First-principles data

TaC (space group #225), tungsten-for-tantalum substitution by r²SCAN (remark: not checked against measurements) → W impurity formation energy, referenced to bulk W and bulk Ta 1.94 eV